Simulation summary

molybdenum (Mo) (Im-3m), cleavage fracture along a (100) sheet of C_i defects, Γ_C = 2.52 nm⁻² (1 per 4 primitive 2D cells), cell charge q = 0, cleaved between atomic planes spaced by 1.58 Å
functional: RPBE on rescaled r2SCAN geometries
remark: not checked against measurements; may be of another magnetic state
change in rigid work of separation per C atom relative to the pure crystal: -1.59 eV
ideal cleavage strength (rigid separation, estimated at the opening where the r2SCAN stress peaks): 35.1 GPa
estimated change in peak cohesive stress (σ_max − σ_max,pure)/σ_max,pure at the r2SCAN peak-traction opening: -5.4 %